Simulation summary

Ba2GdGaS5 in P-1
functional: r2SCAN+rVV10
mean atoms-in-molecules (AIM) basin volume for Ba: 26.2 Å3
mean atoms-in-molecules (AIM) basin volume for Gd: 16.9 Å3
mean atoms-in-molecules (AIM) basin volume for Ga: 11.8 Å3
mean atoms-in-molecules (AIM) basin volume for S: 31.1 Å3

PdPtB in Fdd2
functional: r²SCAN
mean atoms-in-molecules (AIM) basin volume for Pd: 15.2 Å3
mean atoms-in-molecules (AIM) basin volume for Pt: 16.5 Å3
mean atoms-in-molecules (AIM) basin volume for B: 6.4 Å3